First-principles data

Task: estimate the PBEsol ΔSCF on r2SCAN+rVV10 geometries result for a surface As atom (bonded to 2 Ga and In, and to F of the adsorbate; 0.6 Å below the adsorbate-free surface's top heavy atom) beside reacted XeF2 (split into Xe (with no bond to the surface), F (on Ga) and F (on As)) on bare (110) face of In₀.₅Ga₀.₅As (areal coverage of 0.69 per square nanometer) (remark: its lab check passed, but had no case like this; the alloy is an ordered stand-in; its calibration, in a metal, may not carry over; other products may be lower).
Answer: As 3d5/2 binding energy (referenced to the vacuum level of the adsorbate-free surface, calibrated to one measured line) 46.83 eV